Simulation summary

Calculations on the (105) surface of Re2OsAl2 (I4/mmm) with DFT (r2SCAN) yield a work function of 4.87 eV.
Calculations on AuRbCs3Cl3 (Pm-3m) (temperature: 600, bands: hse06, doping: 21) with r²SCAN's bands fitted to HSE06's (without spin-orbit coupling) yield a band gap of the bands used, in HSE06, negative for an overlap of 3.48 eV.
With DFT (r2SCAN), we obtain for Pd4Pt16As5Se11 (P1) a magnetic moment of 0.00 μB per atom.
With DD-r²SCANH with spin-orbit coupling, we obtain for GeSi3 (I-42d) a computed band gap of 1.05 eV.
Calculations on TmTh2Pt2AgSn3 (P3m1) (carriers: holes) with PBEsol, with HSE06's band energies (remark: not converged) yield a hole mobility along c, where the crystal is tetragonal, trigonal or hexagonal of 220 cm²/(V s).
Calculations on the (0 1 0) facet of Bi2Ca3O6 (P21/c) with DFT (r2SCAN) yield a surface energy of 0.20 J/m².
Calculations on VTiO3 (R32) with r²SCAN+U yield a formation energy of -2.88 eV per atom.
Calculations on CuAgP4 (P21) (temperature: 300) with Boltzmann equation in PET-MAD, on a structure that the potential relaxed and DFT didn't yield a share of the lattice thermal conductivity that is tunnelling between modes at 300 K by the Boltzmann equation in a learned potential of 19.00 %, a share of the heat-carrying phonons' scattering that is by four-phonon collisions at 300 K by the Boltzmann equation in a learned potential of 14.0 %, a free path beyond which half of the heat is carried at 300 K by the Boltzmann equation in a learned potential of 6.5 nm, a lattice thermal conductivity along a at 300 K by the Boltzmann equation in a learned potential of 0.65 W/(m K), a lattice thermal conductivity along b at 300 K by the Boltzmann equation in a learned potential of 0.98 W/(m K) and a lattice thermal conductivity along c at 300 K by the Boltzmann equation in a learned potential of 0.96 W/(m K).
With DFT (r2SCAN), we obtain for Mo3Cr3Ni4Mg2O24 (Amm2) a volume of 12.1 Å³ per atom.
Calculations on arsenic tritelluride (P21/c) (temperature: 300, bands: hse06, doping: 19) with Boltzmann transport at a constant relaxation time (r²SCAN's bands fitted to HSE06's, with spin-orbit coupling) yield a Seebeck coefficient with 10¹⁹ holes per cm³ at 300 K from the bands alone of 340 μV/K, a conductivity mass with 10¹⁹ holes per cm³ at 300 K of 0.49 mₑ, a complexity factor with 10¹⁹ holes per cm³ at 300 K of 4.9, a peak power factor with holes at 300 K for 10 fs of 13.0 μW/(cm K²), a peak power factor with holes at 300 K for 10 fs along the best axis of 29.7 μW/(cm K²) and a ratio of the best axis's peak power factor with holes at 300 K to the worst axis's at that doping of 9.8.
With DFT (r2SCAN), we obtain for Co2Fe5 (R-3m) a volume of 11.5 Å³ per atom.
Calculations on LiSb2S4 (Fd-3m) with r²SCAN+rVV10 yield a magnetic moment of 0.00 μB per atom.
Calculations on the (3 1 0) facet of Ru3PaB (Pm-3m) with DFT (r2SCAN) yield a surface energy of 2.62 J/m².
With r²SCAN+rVV10, we obtain for Cs3Rb5S4H4I4 (P4) a volume of 31.7 Å³ per atom.
With r²SCAN+rVV10, we obtain for GaInTlI3 (P21/m) a computed band gap of 1.75 eV.
Calculations on W2TaLiON4 (P-6c2) with DFT (r2SCAN) yield a formation energy of -1.27 eV per atom.
With DFT-PBEsol, we obtain for zinc-blende GeSi (F-43m) (temperature: 300) a lattice thermal conductivity in its best direction at 300 K by the Boltzmann equation in PBEsol of 114.60 W/(m K), a mean lattice thermal conductivity with one isotope of each element at 300 K by the Boltzmann equation in PBEsol of 156.30 W/(m K), a share of the heat-carrying phonons' scattering that is by four-phonon collisions at 300 K by the Boltzmann equation in PBEsol of 16.3 %, a free path beyond which half of the heat is carried at 300 K by the Boltzmann equation in PBEsol of 897.6 nm, a lattice thermal conductivity along a at 300 K by the Boltzmann equation in PBEsol of 114.60 W/(m K) and a lattice thermal conductivity along b at 300 K by the Boltzmann equation in PBEsol of 114.60 W/(m K).
With strained cells' levels (r²SCAN, without spin-orbit coupling), we obtain for ZnSb2 (Pna21) (temperature: 900, bands: hse06, carriers: electrons, doping: 19) an electrons' deformation potential of 1.5 eV.
Calculations on NaBeP (P-6m2) with r²SCAN+rVV10 yield a formation energy of -0.56 eV per atom.
Calculations on WVYNaO6 (P21) with r²SCANh yield a largest atomic moment of 2.01 μB, a magnetisation of 0.00 T and a lead of parallel spins over the best other order of -38 meV per magnetic atom.
With r²SCAN+rVV10, we obtain for BiInS2 (P63/mmc) a formation energy of -0.55 eV per atom.
With DFT (r2SCAN), we obtain for the (001) surface of Cu2In6O5Br5 (Immm) a surface energy of 0.03 J/m².
Calculations on BiGeTe2 (R-3m) with r²SCAN+rVV10 yield a spin polarisation of the current, negative for the minority spin of 0.00 %, a root-mean-square Fermi velocity of 11.48 10⁵ m/s, a lowest plasma frequency of any direction of 6.57 eV, a resistivity times mean free path of 10.4 10⁻¹⁶ Ω m², a resistivity times mean free path, along the best axis of 7.3 10⁻¹⁶ Ω m² and a resistivity times mean free path, along the worst axis of 13.3 10⁻¹⁶ Ω m².
With r²SCAN+U, we obtain for Mn2HF3 (P-3m1) a density of 3.60 g/cm³ and an energy above competing phases of 59 meV/atom.
Calculations on monoclinic lanthanum nickel manganite (double counting: following, bands: r2scan, kelvin: 600, wavelength: 633) with r²SCAN+DMFT at 600 K with no U on the anions yield a reflectance at 633 nm by DMFT of 19 %, an absorption coefficient at 633 nm by DMFT of 0.0 per μm, a photon energy at which an insulator's absorption reaches 5 per μm by DMFT of 2.5 eV and a solar absorptance of a 200 nm film by DMFT of 17 %.
Calculations on Li2Cu5Be6 (R-3m) with DFT (r2SCAN) yield a magnetic moment of 0.00 μB per atom.
Calculations on BaMgSiS4 (Ama2) with hybrid DFT (HSE06) yield a computed least direct gap of 4.36 eV.
With r²SCAN+rVV10, we obtain for the (0 2 1) facet of YGe2Si (Cmcm) a surface energy of 1.12 J/m².
With DFT (r2SCAN), we obtain for the (1 0 0) facet of BeNiMn2 (P4/nmm) a work function of 4.38 eV.
Calculations on the (2 2 1) facet of SnCaTe2 (C2/c) with r²SCAN+rVV10 yield an ionization energy of 4.58 eV.
With DFT (r2SCAN), we obtain for Mg3InN3 (P2/m) a volume of 13.4 Å³ per atom.
With DFT (r2SCAN), we obtain for NaLu6Bi2MgTe6 (P3m1) a density of 8.03 g/cm³, an energy above competing phases of 56 meV/atom, a cohesive energy of 4.14 eV/atom and a states at Fermi level of 0.30 per eV per atom.